| Formula | Case | Method | Remark | log10 k in s⁻¹ for the product desorption step at 250 °C |
|---|---|---|---|---|
| alpha-cristobalite SiO2(101) with 4.9 surface Si-H sites/nm² | reaction Si-H* + HfCl4 → Si-Cl* + HfHCl3, supercell area 1.63 nm², p_gas = 10 Pa | transition-state theory on HSE06-D3(BJ)//r2SCAN+rVV10 | not checked against measurements | 12.6 |